{"formula": "O-adsorbed Nb(110) (θ = 4.3 O/nm², initially adsorbate-free surface)", "case": "reaction O(g) → O(surface), A = 0.92 nm² per surface cell", "xc": "r2SCAN+rVV10", "remark": "this method missed its lab check", "ΔE_r averaged over coverage from 0 to this value [eV]": -8.08}
{"formula": "initially pristine α-Al2O3(1-102) after substitution of 2 Br for each of 6.6 O atoms per nm²", "case": "reaction O(surface) + 2 HBr(g) → 2 Br(surface) + H2O(g), A = 1.22 nm² per surface cell", "xc": "rev-vdW-DF2//r2SCAN+rVV10", "remark": "not checked against measurements; a rebuilt layer, which a real surface needn't reach", "ΔE_r averaged over coverage from 0 to this value [eV]": -0.39, "mean ΔE_rxn from 4.1 nm⁻² up to this coverage [eV]": 0.49}